- BaHfS$_{3}$ (barium hafnium sulfide) (R$\bar{3}$): r²SCAN with the gap of HSE06, with independent particles optical constant k of the film at 193 nm 1.29, Re(ñ) of the film at 193 nm 2.56
- CaAu$_{2}$(121) slab (Imma): GGA-PBEsol γ$_{surf}$ 0.75 J/m^2
- Li$_{3}$MgHf$_{8}$Zr$_{4}$N$_{16}$ (P4/mmm): r2SCAN meta-GGA bulk elastic modulus 240 GPa
- RhB (rhodium monoboride) (F$\bar{4}$3m): r²SCAN+rVV10 modulus of rigidity 41.6 GPa, Young's modulus 117 GPa
- CsAuGe$_{2}$Cl$_{6}$ (Pa$\bar{3}$): r2SCAN meta-GGA bulk elastic modulus 9 GPa
- BeGeN$_{2}$ (Pna2$_{1}$), temperature: 300: r2SCAN meta-GGA r2SCAN Boltzmann-transport lattice thermal conductivity κ$_{l}$ along the best-conducting direction at 300 K 69.17 W/(m K), isotropic average of the lattice thermal conductivity tensor at 300 K without isotopic disorder (phonon Boltzmann equation, r2SCAN meta-GGA) 79.79 W/(m K), four-phonon scattering rate of heat-carrying phonons normalized to their total rate at 300 K (Boltzmann equation, r2SCAN functional) 1.0 %, mean free path above which phonons carry half of the heat at 300 K (Boltzmann transport, r²SCAN) 300.6 nm, lattice thermal conductivity along the a axis at 300 K from the Boltzmann transport equation with r2SCAN 66.04 W/(m K), lattice thermal conductivity along the b axis at 300 K (BTE, r2SCAN) 69.17 W/(m K)
- Y$_{2}$Ir$_{3}$Cu (P6$_{3}$/mmc): r²SCAN, with independent particles optical constant k of the film at 193 nm 1.99, Re(ñ) of the film at 193 nm 1.61, thickness for OD 3 at 193 nm 54 nm
- TlMnO$_{2}$ (P$\bar{1}$): r2SCAN meta-GGA theoretical minimum direct energy gap 1.41 eV, theoretical SOC-corrected band gap 1.32 eV
- LiGe$_{2}$SbTe$_{4}$(0001) slab (R3m): r²SCAN+rVV10 γ$_{surf}$ 0.39 J/m^2
- RbAsP$_{2}$O$_{7}$ (P$\bar{1}$): r2SCAN meta-GGA E$_{f}$ -2.12 eV/atom
- stibiocolumbite (NbSbO$_{4}$): r²SCAN+rVV10 E$_{f}$ -2.35 eV/atom
- Nb$_{5}$GeSb$_{2}$ (I4/mcm): r²SCAN+rVV10 bulk elastic modulus 181 GPa
- Al$_{2}$GeSe (I$\bar{4}$2d): HSE06 hybrid DFT theoretical band gap 1.81 eV
- Ti$_{2}$AlC (R$\bar{3}$m), spin-orbit: if heavy: r2SCAN meta-GGA ρ$_{ph}$(300 K) along the best-conducting direction (r2SCAN, SOC-corrected where applicable) 10.64 μΩ·cm, resistivity anisotropy ρ$_{max}$/ρ$_{min}$ (r2SCAN, with any spin-orbit correction) 4.81, phonon contribution to the electrical resistivity at 77 K (Ziman formula) 1.05 μΩ·cm, (1/ρ)(dρ/dT) of the phonon-limited resistivity at 300 K in r2SCAN with any SOC correction 0.441 % per K, τ$_{Drude}$ (300 K, r2SCAN, SOC-corrected where applicable) 24.3 fs, r²SCAN intraband plasma frequency with spin-orbit coupling correction, if any 3.74 eV
- Ta$_{2}$VIr$_{3}$Ge$_{3}$ (Imm2): r2SCAN meta-GGA theoretical minimum direct energy gap 1.29 eV
- Cu$_{4}$MgNb$_{2}$Te$_{8}$ (I$\bar{4}$m2), temperature: 300: r2SCAN meta-GGA κ$_{L}$,c(300 K) from DFT (r2SCAN) + phonon BTE 1.39 W/(m K)
- AgHgGaTe$_{3}$ (Cm): HSE06 hybrid DFT theoretical band gap 0.34 eV
- Ac2Sn2O7 (Fd-3m): r2SCAN meta-GGA lightest principal electron mass 0.31 m_0, m*$_{e}$ along the heaviest axis 0.31 m_0, splitting between the lowest and next conduction bands at the conduction band minimum 2.69 eV, minimum CB to CB+1 separation ΔE$_{min}$ around the CBM 2.55 eV, abs(E$_{c}$↑ − E$_{c}$↓) 0.00 eV, minimum eigenvalue of the hole effective-mass tensor 2.18 m_0
- Zr$_{3}$TiO$_{8}$ (P2$_{1}$/c): r²SCAN+rVV10 mean refractive index change per unit pressure 1.02 10⁻³ per GPa, maximum stress-optic coefficient 8.61 per TPa, maximum acousto-optical figure of merit n⁶p²/(ρv³) for longitudinal sound waves 1.14 10⁻¹⁵ s³/kg, highest value of the Brillouin figure n⁷p²/(ρv) 139 10⁻⁹ m² s/kg
- Cs$_{5}$Tl$_{3}$Ni$_{8}$Cr$_{12}$O$_{48}$ (R3): r²SCAN+U cell volume per atom 14.7 Å^3/atom
- Co$_{5}$Ni$_{7}$ (Cmmm): r2SCAN meta-GGA maximum local magnetic moment 2.03 μ_B, μ$_{0M}$ 1.31 T, magnitude of the spin polarisation of the Fermi-level density of states 67 %, energy of the lowest non-ferromagnetic order relative to the ferromagnetic state 73 meV per magnetic atom
- ScZrSb (I4/mmm): r²SCAN+rVV10 E$_{f}$ -0.85 eV/atom
- SrSiTeO$_{6}$ (P312): HSE06 hybrid DFT theoretical band gap 5.50 eV
- SrCa(O$_{2}$)$_{2}$ (C2/m): HSE06 hybrid DFT theoretical band gap 4.90 eV